First-principles data

IrAl (Pm3̄m), vacancy-assisted Re migration, Ir-site substitutional–vacancy pair, vacancy also on the Ir site by RPBE on r2SCAN geometries (remark: not checked against measurements; may not be converged with the cell's size) → solute-vacancy binding energy (positive if they attract) -0.17 eV
Ru₂Al₃ (I4/mmm), vacancy-assisted Si migration, from substitutional Si on the Ru sublattice plus an Ru vacancy, the most stable pair having Si on an Al site by PBEsol on r2SCAN geometries (remark: not checked against measurements; may not be converged with the cell's size; the host rearranges differently round the pair and the lone vacancy) → solute-vacancy binding energy (positive if they attract) 1.15 eV
Ti₂CN (I4₁/amd), vacancy-assisted La migration, ordered alloy, substitutional on the Ti site, paired with a Ti vacancy by optB86b-vdW on r2SCAN geometries (remark: not checked against measurements) → solute-vacancy binding energy (positive if they attract) 0.55 eV
Ti₂N (P4₂/mnm), vacancy-assisted Re migration, Ti-site substitutional–vacancy pair, vacancy also on the Ti site by RPBE on r2SCAN geometries (remark: not checked against measurements) → solute-vacancy binding energy (positive if they attract) 0.34 eV
Ti3SiC2 (P63/mmc), Au migration by the vacancy mechanism, on Si's site, paired with a vacancy of Si by r2SCAN (remark: not checked against measurements) → solute-vacancy binding energy (positive if they attract) -0.02 eV
MoP (P6̄m2), vacancy-assisted Pd migration, Mo-site substitutional–vacancy pair, vacancy also on the Mo site by RPBE on r2SCAN geometries (remark: not checked against measurements; a structure wasn't relaxed in its final electronic state) → solute-vacancy binding energy (positive if they attract) 0.21 eV
WC (P6̄m2), vacancy-assisted Zn migration, C-site substitutional–vacancy pair, vacancy also on the C site by PBEsol on r2SCAN geometries (remark: not checked against measurements) → solute-vacancy binding energy (positive if they attract) 0.46 eV
ZrN (Fm3̄m), vacancy-assisted Bi migration, N-site substitutional–vacancy pair, vacancy also on the N site by optB86b-vdW on r2SCAN geometries (remark: not checked against measurements) → solute-vacancy binding energy (positive if they attract) 0.22 eV
NbB₂ (P6/mmm), vacancy-assisted Sb migration, Nb-site substitutional–vacancy pair, vacancy also on the Nb site by PBEsol on r2SCAN geometries (remark: not checked against measurements) → solute-vacancy binding energy (positive if they attract) 0.42 eV
RhSi (Pnma), vacancy-assisted Ru migration, at a Rh lattice site with a paired Rh vacancy, cell axes ordered b < a < c by r2SCAN (remark: not checked against measurements) → solute-vacancy binding energy (positive if they attract) 0.11 eV
OsAl (Pm3̄m), vacancy-assisted W migration, Al-site substitutional–vacancy pair, vacancy also on the Al site by RPBE on r2SCAN geometries (remark: not checked against measurements; in the lowest pair an atom of Os has filled the Al vacancy and left its own site empty) → solute-vacancy binding energy (positive if they attract) 0.03 eV
W2C (P-31m), Y migration by the vacancy mechanism, on W's site, paired with a vacancy of W by RPBE on r2SCAN geometries (remark: not checked against measurements) → solute-vacancy binding energy (positive if they attract) 0.27 eV
HfN (Fm3̄m), vacancy-assisted Sn migration, Hf-site substitutional–vacancy pair, vacancy also on the Hf site by r2SCAN (remark: not checked against measurements) → solute-vacancy binding energy (positive if they attract) 0.21 eV
ScAl (Pm3̄m), vacancy-assisted Ge migration, from substitutional Ge on the Sc sublattice plus an Sc vacancy, the most stable pair having Ge on an Al site by RPBE on r2SCAN geometries (remark: not checked against measurements; the host rearranges differently round the pair and the lone vacancy) → solute-vacancy binding energy (positive if they attract) 0.44 eV
Ti₂AlN (P6₃/mmc), vacancy-assisted In migration, Al-site substitutional–vacancy pair, vacancy also on the Al site by RPBE on r2SCAN geometries (remark: not checked against measurements) → solute-vacancy binding energy (positive if they attract) 0.15 eV
NbN (P6̄m2), vacancy-assisted Ni migration, Nb-site substitutional–vacancy pair, vacancy also on the Nb site by PBEsol on r2SCAN geometries (remark: not checked against measurements) → solute-vacancy binding energy (positive if they attract) 0.45 eV
V₂N (P3̄1m), vacancy-assisted Ca migration, V-site substitutional–vacancy pair, vacancy also on the V site by RPBE on r2SCAN geometries (remark: not checked against measurements) → solute-vacancy binding energy (positive if they attract) 1.21 eV
RhAl (Pm3̄m), vacancy-assisted Mn migration, Rh-site substitutional–vacancy pair, vacancy also on the Rh site by PBEsol on r2SCAN geometries (remark: not checked against measurements) → solute-vacancy binding energy (positive if they attract) -0.09 eV
CuAl2 (I4/mcm), Re migration by the vacancy mechanism, on Al's site, paired with a vacancy of Al by RPBE on r2SCAN geometries (remark: not checked against measurements) → solute-vacancy binding energy (positive if they attract) 0.18 eV
RuSi (Pm3̄m), vacancy-assisted Fe migration, Ru-site substitutional–vacancy pair, vacancy also on the Ru site by optB86b-vdW on r2SCAN geometries (remark: not checked against measurements) → solute-vacancy binding energy (positive if they attract) 0.12 eV
TiTaN2 (I41/amd), Rh migration by the vacancy mechanism, an ordered alloy, on N's site, paired with a vacancy of N by PBEsol on r2SCAN geometries (remark: not checked against measurements) → solute-vacancy binding energy (positive if they attract) 0.68 eV
TaSi2 (P6222), Sb migration by the vacancy mechanism, on Si's site, paired with a vacancy of Si by RPBE on r2SCAN geometries (remark: not checked against measurements) → solute-vacancy binding energy (positive if they attract) 0.69 eV
NiSi (Pnma), Cd migration by the vacancy mechanism, on Si's site, paired with a vacancy of Si, axes b < a < c by optB86b-vdW on r2SCAN geometries (remark: not checked against measurements) → solute-vacancy binding energy (positive if they attract) 0.00 eV
RuAl (Pm3̄m), vacancy-assisted Y migration, Ru-site substitutional–vacancy pair, vacancy also on the Ru site by RPBE on r2SCAN geometries (remark: not checked against measurements) → solute-vacancy binding energy (positive if they attract) 0.19 eV
Mo₂C (Pbcn), vacancy-assisted Os migration, substituting for Mo, with an Mo vacancy partner, cell setting a < c < b by RPBE on r2SCAN geometries (remark: not checked against measurements) → solute-vacancy binding energy (positive if they attract) 0.34 eV
AuAl2 (Fm-3m), Zn migration by the vacancy mechanism, on Al's site, paired with a vacancy of Al by optB86b-vdW on r2SCAN geometries (remark: not checked against measurements) → solute-vacancy binding energy (positive if they attract) 0.03 eV
IrSi (Pnma), V migration by the vacancy mechanism, on Ir's site, paired with a vacancy of Ir, axes b < a < c by optB86b-vdW on r2SCAN geometries (remark: not checked against measurements) → solute-vacancy binding energy (positive if they attract) 0.13 eV
MoC (P6̄m2), vacancy-assisted Ge migration, C-site substitutional–vacancy pair, vacancy also on the C site by RPBE on r2SCAN geometries (remark: not checked against measurements) → solute-vacancy binding energy (positive if they attract) 0.20 eV
PtAl2 (Fm-3m), Be migration by the vacancy mechanism, on Al's site, paired with a vacancy of Al by RPBE on r2SCAN geometries (remark: not checked against measurements) → solute-vacancy binding energy (positive if they attract) 0.01 eV